Computed values

- dinickel silicide in Pnma, free-standing (010) nanofilm (thickness 0.92 nm), 5-layer slab at 300 K, current in the [100] direction: RPBE on rescaled r2SCAN geometries (remark: not checked against measurements) ballistic conductance per unit width 7.08 G₀/nm, ballistic conductance per unit area 0.582 ×10¹⁵ S/m², ratio of ballistic conductance per cross-sectional area to that of the bulk 0.883, conductivity ratio σ/σ_bulk assuming equal, constant relaxation times 0.617